Simulation summary

We ran r²SCAN+rVV10 on a shorted MIM capacitor with a wurtzite Al$_{0.67}$Sc$_{0.33}$N(0001) dielectric and Pt(111) electrodes (8 cation planes thick, ordered alloy with zigzag chains of the rarer cation, fcc Pt strained to fit the film, abrupt single-domain model, polarized from bottom to top, with one added H atom in the layer of cation plane 2 from the bottom, one per 55 Å², neutral cell, planes counted from the interface that the polarization points away from) (remark: not checked against measurements) and found that its band shift due to the defect at cation plane 1, relative to E$_{F}$ is -0.22 eV, its band shift due to the defect at cation plane 2, relative to E$_{F}$ is -0.57 eV, its band shift due to the defect at cation plane 3, relative to E$_{F}$ is -0.41 eV, its band shift due to the defect at cation plane 4, relative to E$_{F}$ is -0.36 eV, its band shift due to the defect at cation plane 5, relative to E$_{F}$ is -0.29 eV and its band shift due to the defect at cation plane 6, relative to E$_{F}$ is -0.20 eV.